formula, symmetry, case, method, result
Ir4Ru(100) slab, "I4/m, #87", slab thickness = 12.1 Å, HSE06, electronic density of states near the Fermi level (within about 0.2 eV) 0.798 states/eV per atom
Sr5Au4Ge, P4/mmm, -, HISS, electronic density of states near the Fermi level (within about 0.4 eV) 0.481 states/eV per atom